Computed values

Q: What does r2SCAN+rVV10 give for a Ta atom (bonded to 5 N, and to O of the surface) of intact adsorbed Ta(NMe2)5 on clean (1̄11) face of HfO₂ in the monoclinic phase (at a coverage of 0.76/nm²) (remark: partly dissociated, with a bond stretched by over 18%)?
A: The minimum bond distance r_min(Ta–N) is 2.01 angstrom, the maximum bond distance r_max(Ta–N) is 2.46 angstrom, the adsorbate–substrate bond distance d(Ta–O) is 1.99 angstrom and the vertical distance above the highest heavy atom of the adsorbate-free surface is 2.0 angstrom.